Calculated properties

When AlCdSbTe [No. 160] is calculated with r2SCAN+rVV10, the ΔH_f is -0.4 eV per atom.